According to r2SCAN, Al1 Ga1 Ru1 (space group #107) has a bulk modulus B_0 of 185 GPa.
According to r2SCAN, N2 Ti1 W1 (space group #187) has a bulk modulus B_0 of 335 GPa.
According to r2SCAN, Be1 O12 W6 (space group #146) has a bulk modulus B_0 of 153 GPa.
At the r2SCAN+rVV10 level, InGaHf2N2Cl2 (space group P-3) shows a bulk modulus B_0 of 48 GPa.
At the r2SCAN level, Ruddlesden-Popper SrLa2Al2O7 (space group I4/mmm) shows a bulk modulus B_0 of 177 GPa. In experiments on it, the bulk modulus is 137 GPa.
According to r2SCAN, D8m V5Si3 has a bulk modulus B_0 of 203 GPa.
According to r2SCAN+rVV10, K1 Mo1 O6 V1 (space group #8) has a bulk modulus B_0 of 66 GPa.
According to r2SCAN+rVV10, Ra4Ba4PtHf7O24 (space group P3m1) has a bulk modulus B_0 of 149 GPa.
At the r2SCAN level, Ga1 S1 (space group #164) shows a bulk modulus B_0 of 24 GPa. In the lab, Ga1 S1 (P63/mmc) shows a bulk modulus of 37 GPa.
According to r2SCAN+rVV10, NaAlTe3 (space group Pnma) has a bulk modulus B_0 of 23 GPa.
According to r2SCAN, Al3 B5 (space group #166) has a bulk modulus B_0 of 180 GPa.
According to r2SCAN, Al1 Mg7 O32 Ti16 (space group #215) has a bulk modulus B_0 of 183 GPa.
At the r2SCAN+rVV10 level, CdI (space group R3m) shows a bulk modulus B_0 of 16 GPa.
According to r2SCAN, CaNi2O4 (space group P21/m) has a bulk modulus B_0 of 145 GPa.
At the r2SCAN+U level, Al1 O6 V1 W1 (space group #60) shows a bulk modulus B_0 of 228 GPa.
According to r2SCAN+U, O3-LiCoO2 has a bulk modulus B_0 of 164 GPa. Experimentally, it has a bulk modulus of 149.2 GPa.
According to r2SCAN, MoOs6 (space group P63/m) has a bulk modulus B_0 of 403 GPa.
At the r2SCAN+rVV10 level, Cu2 Si1 Te3 (space group #9) shows a bulk modulus B_0 of 62 GPa.
According to r2SCAN, Al2 B2 Be7 O15 Si1 (space group #160) has a bulk modulus B_0 of 196 GPa.
At the r2SCAN level, Nb5 Pb1 Ti2 Zr2 (space group #123) shows a bulk modulus B_0 of 131 GPa.
At the r2SCAN level, Ag1 Cu1 In2 S4 (space group #7) shows a bulk modulus B_0 of 65 GPa.
At the r2SCAN+rVV10 level, Br1 Ca1 Cl4 Na1 Sn1 (space group #14) shows a bulk modulus B_0 of 16 GPa.
At the r2SCAN+rVV10 level, As2 Bi2 Cs5 In2 Rb1 (space group #5) shows a bulk modulus B_0 of 14 GPa.
At the r2SCAN+U level, Cu1 Li5 O8 P2 (space group #11) shows a bulk modulus B_0 of 81 GPa.